Computed values

Task: estimate the optB88-vdW result for LiAuTe (F-43m).
Answer: minimum optical phonon frequency ω_min at the Γ point (imaginary modes negative) 92.36 cm^-1

Q: What does r2SCAN give for Sc3Co2Ga (P4/mmm) (-3.6% uniaxial strain along [001], other dimensions held)?
A: The minimum optical phonon frequency ω_min at the Γ point (imaginary modes negative) is 112.7 cm^-1.

Task: estimate the PET-OMAD-S (machine-learned potential) result for LiCuGa2Se4 (I-42m) (+1% uniaxial strain along [100]).
Answer: minimum optical phonon frequency ω_min at the Γ point (imaginary modes negative) 70.10 cm^-1

Task: estimate the r2SCAN result for CdIn2GeSbAs3 (Cm) (+0.75% uniaxial strain along [010]) (remark: doubtful: differences from other cells or methods may come from unequal k-meshes, smearings or other settings).
Answer: minimum optical phonon frequency ω_min at the Γ point (imaginary modes negative) 45.45 cm^-1

Task: estimate the PET-OMat-S (machine-learned potential) result for Ta2WTi2 (I4mm).
Answer: minimum optical phonon frequency ω_min at the Γ point (imaginary modes negative) 67.61 cm^-1

Task: estimate the PBEsol result for TaPO5 (P4/nmm).
Answer: minimum optical phonon frequency ω_min at the Γ point (imaginary modes negative) 36.79 cm^-1, orientation-averaged phonon thermal conductivity at 300 K 13.17 W/(m K), in-plane (⊥ c) lattice thermal conductivity at 300 K 14.50 W/(m K), c-axis lattice thermal conductivity at 300 K 10.50 W/(m K) and κl,avg (300 K, no isotope scattering) 13.18 W/(m K)

Task: estimate the PBEsol result for IrPtSn4 (P4/mmm) (+0.8% biaxial strain in the (001) plane).
Answer: minimum optical phonon frequency ω_min at the Γ point (imaginary modes negative) 84.63 cm^-1

Task: estimate the HSE06 result for infinite-layer CaCuO2.
Answer: minimum optical phonon frequency ω_min at the Γ point (imaginary modes negative) 162.5 cm^-1

Task: estimate the r2SCAN result for Sn3Pb2Si3 (Amm2) (at 1 GPa).
Answer: minimum optical phonon frequency ω_min at the Γ point (imaginary modes negative) 20.49 cm^-1

Q: What does B3LYP give for CN (Pnnm) (-0.5% uniaxial strain along [010])?
A: The minimum optical phonon frequency ω_min at the Γ point (imaginary modes negative) is 284.8 cm^-1.

Task: estimate the PBEsol result for RbNaAuBi (Ama2).
Answer: minimum optical phonon frequency ω_min at the Γ point (imaginary modes negative) 21.66 cm^-1

Q: What does r2SCAN give for alpha-copper gallium oxide (+1.6% uniaxial strain along [0001])?
A: The minimum optical phonon frequency ω_min at the Γ point (imaginary modes negative) is 132.7 cm^-1, the direction-averaged optical dielectric constant is 5.516, the polarization-averaged long-wavelength refractive index is 2.349 and the birefringence (ne − no) is -0.293.

Q: What does HSE06 give for Ge2Sn4SiC (Amm2)?
A: The minimum optical phonon frequency ω_min at the Γ point (imaginary modes negative) is 46.63 cm^-1.

Q: What does HSE06+D3 give for IBrCl2 (P-1) (at 2 GPa)?
A: The minimum optical phonon frequency ω_min at the Γ point (imaginary modes negative) is 51.81 cm^-1.

Q: What does HSE06 give for FeRuRhGe (F-43m)?
A: The minimum optical phonon frequency ω_min at the Γ point (imaginary modes negative) is 199.7 cm^-1.

Task: estimate the HSE06 result for fluorite TiO2 (Fm-3m).
Answer: minimum optical phonon frequency ω_min at the Γ point (imaginary modes negative) 107.3 cm^-1

Q: What does PBEsol give for SrAg2PbCl6 (R-3) (+1.5% uniaxial strain along [1-100], other dimensions held)?
A: The minimum optical phonon frequency ω_min at the Γ point (imaginary modes negative) is 35.44 cm^-1.

Q: What does r2SCAN give for wolframite-type magnesium tungstate?
A: The minimum optical phonon frequency ω_min at the Γ point (imaginary modes negative) is 97.70 cm^-1.

Task: estimate the r2SCAN result for Cu2CdSnS2Se2 (C2).
Answer: minimum optical phonon frequency ω_min at the Γ point (imaginary modes negative) 53.46 cm^-1

Task: estimate the EAM (force field) result for L10 AuCu (P4/mmm) (-0.8% uniaxial strain along [001]).
Answer: minimum optical phonon frequency ω_min at the Γ point (imaginary modes negative) 141.3 cm^-1

Task: estimate the HSE06 result for PdSbAs (Pmn21) (+1.6% biaxial strain in the (001) plane).
Answer: minimum optical phonon frequency ω_min at the Γ point (imaginary modes negative) 82.67 cm^-1

Task: estimate the r²SCAN+D3(BJ) result for MgSnSeO6 (P312).
Answer: minimum optical phonon frequency ω_min at the Γ point (imaginary modes negative) 119.9 cm^-1, direction-averaged optical dielectric constant 3.596, polarization-averaged long-wavelength refractive index 1.896 and birefringence (ne − no) -0.194

Task: estimate the HSE06 result for Li6YLuAs4 (C2/m) (+1% biaxial strain in the (100) plane).
Answer: minimum optical phonon frequency ω_min at the Γ point (imaginary modes negative) 83.72 cm^-1

Q: What does HSE06 give for InAlSb2 (P-4m2)?
A: The minimum optical phonon frequency ω_min at the Γ point (imaginary modes negative) is 41.24 cm^-1.